When zinc-blende GaN (F-43m) (-3% biaxial strain in the (110) plane, other dimensions held) is calculated with rMS-RPBEl, the strain energy is 34.41 meV per atom and the mean in-plane stress σ∥ (positive = tensile) is -16.00 GPa.

When Sr2AuSb (Amm2) is calculated with r2SCAN (remark: doubtful: the gap is so narrow that the bands may be crossed or inverted), the calculated bandgap energy is 0.05 eV.

We ran HSEsol+SOC on Cd2 Hg1 Mg2 Te5 (R3m) and found that its calculated lowest direct bandgap is 0.994 eV and its direction-averaged hole mass mh (harmonic mean) is 0.178 m₀.

When Fe4 Hf1 Ti1 (F-43m) is calculated with PBEsol (remark: doubtful), the net spin moment is 0.94 μB per atom.

We ran HISS+SOC on PtIrSi (P4/nmm) and found that its density of states N(E) averaged over approximately EF ± 0.2 eV is 0.289 states/eV per atom.

When Al1 Ga1 In1 Sb3 (C222₁) is calculated with GW (G₀W₀@r²SCAN), the calculated lowest direct bandgap is 1.119 eV.

We ran PBEsol on Cd1 Mg2 S4 Zn1 (P-4m2) and found that its static dielectric constant is 8.0.

When LuCuSSe (P3m1) is calculated with PBEsol (remark: without LO-TO splitting), the ω_max(Γ) is 328 cm^-1.

When Co1 Rh2 Ta1 (P4/mmm) is calculated with HISS, the mean atomic volume is 13.3 Å³/atom.

When Ca1 P1 Pt1 (P6₃/mmc) is calculated with revTPSS, the density of states N(E) averaged over approximately EF ± 0.2 eV is 0.480 states/eV per atom.

We ran HSE06 on Ga1 Mo1 Rh6 (P4/mmm) and found that its mean atomic volume is 13.7 Å³/atom.

We ran mBEEF on As2 Nb1 Ta1 (Pc) (remark: doubtful: it includes the strain energy of another functional's geometry) and found that its formation energy from the elements is -0.65 eV atom⁻¹.

We ran DD-RSH-CAM on Ag2 At6 Au1 Li3 (P31m) and found that its calculated bandgap energy is 2.62 eV.

We ran SG4 on Ag1 Al7 (Cmmm) (in the CuAl₇ lattice) and found that its calculated bandgap energy is 0.00 eV.

When Ga2 Hf1 Sb2 Ti1 (Imma) is calculated with OFR2, the formation energy from the elements is -0.35 eV atom⁻¹.

When As1 Ni6 Si1 (P4/mmm) is calculated with PET-OMat-S (machine-learned potential), the VRH shear modulus G is 88.33 GPa, the VRH Young's modulus is 231.3 GPa, the elastic stiffness constant C11 is 302.7 GPa, the elastic stiffness constant C12 is 156.7 GPa, the elastic stiffness constant C13 is 152.2 GPa and the elastic stiffness constant C33 is 295.4 GPa.

We ran r2SCAN on Ni1 O3 Sn1 (R-3) (uniaxially strained by -2.25% along [11-20], zero transverse strain) and found that its highest spin magnetic moment among all atomic sites is 1.685 μB, its strain energy is 5.795 meV per atom and its longitudinal stress in uniaxial tension (+) or compression (−) is -7.532 GPa.

We ran LDA on HfZn3 (P4/mmm) and found that its mean atomic volume is 14.9 Å³/atom.

When C7 Si4 Ti3 (R3m) ((10-10)-plane biaxial strain: +2%, cell clamped out of plane) is calculated with r2SCAN, the strain energy is 13.55 meV per atom and the mean in-plane stress σ∥ (positive = tensile) is 9.059 GPa.

We ran PBEsol on AgGaSnS4 (I-4) and found that its static dielectric constant is 10.3.

When GeTe2 (P21/c) (at 3 GPa) is calculated with r²SCAN+D3(BJ), the mean atomic volume is 29.0 Å³/atom.

We ran rVV10 on Nb3 Se2 V1 (P4mm) and found that its calculated bandgap energy is 0.00 eV.

When Al1 Cu2 Ta1 (Fm-3m) is calculated with PBEsol (remark: doubtful), the density of states N(E) averaged over approximately EF ± 0.2 eV is 0.577 states/eV per atom.

When Cu2 Hf3 Rh1 (P4/mmm) is calculated with TM, the mean atomic volume is 16.6 Å³/atom.

When Cu2 Ge1 Hg1 S3 Te1 (Cm) is calculated with HSE12s, the calculated bandgap energy is 1.10 eV.

When MnAlF5 (Immm) is calculated with CHGNet 0.3.0 (machine-learned potential), the minimum optical phonon frequency ω_min at the Γ point (imaginary modes negative) is -51.17 cm^-1.

When Mo5 Nb3 (C2) is calculated with HSEsol, the mean atomic volume is 15.9 Å³/atom.

When K2 Na2 S1 Se1 (P4mm) is calculated with vdW-DF-cx, the mean atomic volume is 27.6 Å³/atom.

When Y3AgGa2 (P4/mmm) (on the lattice of Sc3AgGa2) is calculated with PBEsol, the calculated bandgap energy is 0.00 eV.

When H6 In1 K1 Ru1 (P312) is calculated with HSE06, the calculated bandgap energy is 3.32 eV.

We ran PBEsol on Be1 Cd4 Te5 (I-4) (under an applied pressure of 2 GPa) and found that its minimum optical phonon frequency ω_min at the Γ point (imaginary modes negative) is 41.84 cm^-1.

When Pb5 S2 Sn1 Te4 (Pm) (-1.2% (100) biaxial strain) is calculated with r²SCAN+rVV10, the mean atomic volume is 30.8 Å³/atom.